DFT results

| Compound | Space group | Case | Theory | Remark | Result |
|---|---|---|---|---|---|
| LiSiB | P6₃mc, #186 | (0001) slab | DFT-r2SCAN | may be polar | specific surface energy 1.62 J m⁻² |
| Sn3S4 | C2/m | - | DFT-HSE06 | - | theoretical E_g^dir 0.74 eV; theoretical SOC-corrected band gap 0.74 eV |
| PbNdO | P4/nmm, #129 | - | r²SCAN+rVV10 | - | D_calc 8.95 g cm⁻³; formation energy with respect to competing phases -36 meV/atom; N(E_F) 0.20 per eV per atom |
| YCrWO6 | Pna21 | - | DFT-r2SCAN | - | cell volume per atom 11.4 Å³/atom |